Task: estimate the r2SCAN result for an O atom (bonded to 3 In and 1 Zn; 3.45 Å from the defect) at an O vacancy (charge 0; the missing O was bonded to 2 In and 1 Zn; nearest metals Zn at 1.7 Å, In at 2.1 Å, In at 2.5 Å, Zn at 2.7 Å and In at 3.0 Å) in amorphous In-Zn oxide (In:Zn = 5:1) (remark: such values missed their lab check; a learned potential made the glass; it may ionize in a larger cell).
Answer: quadrupole coupling C_Q of ¹⁷O 5.43 MHz and field-gradient asymmetry η 0.72

Q: What does LAK on r²SCAN geometries give for an O atom (bonded to 1 In, 1 Ga and 2 Zn; 2.63 Å from the defect) at an O vacancy (charge 0; the missing O was bonded to 2 In and 1 Ga; nearest metals Zn at 1.5 Å, Ga at 1.8 Å, In at 2.2 Å, In at 2.4 Å and In at 3.7 Å) in non-crystalline In–Ga–Zn oxide with [In]:[Ga]:[Zn] = 1:2:1 (remark: such values missed their lab check; a learned potential made the glass)?
A: The quadrupole coupling C_Q of ¹⁷O is -4.68 MHz.